Calculated properties

r2SCAN+rVV10 run on Fm-3m PbS(100) on Fd-3m ZnFe2O4(100) finished: work of separation = 1.13 J m⁻², minimum atom–atom distance between film and substrate = 2.22 Å, dipole-induced potential shift at the interface = -1.28 eV
r2SCAN+rVV10 run on TeO2(101) covered by ScAl3(111) (remark: this method failed a lab check: work of separation) finished: work of separation = 2.94 J m⁻²
r2SCAN+rVV10 run on CuBSe2(110) covered by CdAs2(110) finished: work of separation = 0.43 J m⁻², minimum atom–atom distance between film and substrate = 2.31 Å, dipole-induced potential shift at the interface = -0.48 eV
HSE06 + SOC run on Al0.3125In0.6875P/Ga0.8125In0.1875As on GaAs(001) finished: conduction band lineup (Ga0.8125In0.1875As measured from Al0.3125In0.6875P) = -0.478 eV, valence band lineup (Al0.3125In0.6875P measured from Ga0.8125In0.1875As) = -0.625 eV, computed Eg(In0.6875Al0.3125P) = 2.137 eV, computed Eg(In0.1875Ga0.8125As) = 1.035 eV
r2SCAN+rVV10 with HSE06 band edges run on F-43m InAs(110) on P63/mmc MoTe2(0001) finished: valence band lineup (InAs measured from MoTe2) = 0.11 eV, conduction band lineup (InAs measured from MoTe2) = -0.81 eV
r2SCAN+rVV10 run on MgAs4(100) covered by rhombohedral BaTiO3(11-20) finished: work of separation = 0.83 J m⁻², minimum atom–atom distance between film and substrate = 1.86 Å
r2SCAN+rVV10 run on ZrSiS(001) covered by Ta2Se3(10-1) finished: work of separation = 0.32 J m⁻², minimum atom–atom distance between film and substrate = 3.26 Å, contact potential difference Φ(Ta2Se3) − Φ(ZrSiS) = -0.18 eV
r2SCAN+rVV10 with HSE06 band edges run on V(110) in contact with BaO-terminated BaZrO3(001) (cubic perovskite type) finished: Schottky barrier height for electrons = 0.52 eV